First-principles data

r2SCAN+rVV10 gives Sc₅P₃ (space group P6₃/mcm) a V/N of 17.8 Å³/atom.